1. In at the coincidence interface of Cu(111) with Ti-terminated TiN(111), most stable site, one solute atom per 0.66 nm², matched at 4:3 surface cells, rotated by 30°, TiN strained by -2.4% and -2.4%: r²SCAN (remark: an idealized interface, with no sites tried inside the TiN) r_min(In–Cu) measured from the solute 2.51 angstrom, r_min(In–Ti) measured from the solute 2.85 angstrom, net Bader charge of the In solute -0.11 e, local magnetic moment of the In solute from Hirshfeld analysis 0.00 μB, atomic volume of the In solute (Voronoi) 13.5 Å^3